At the DFT-r2SCAN level, thiospinel CuZr2S4 shows a bulk modulus of 94 GPa.
At the DFT-r2SCAN level, trigonal ordered Hf0.5Zr1.5N (P-3m1, trigonal) shows a bulk modulus of 163 GPa.
At the DFT-r2SCAN level, hexagonal CaCdSn (P-62m, hexagonal) shows a bulk modulus of 48 GPa.
According to r²SCAN+U, triclinic FeS2O6 (ferrous dithionate) (P-1, triclinic) has a bulk modulus of 34 GPa.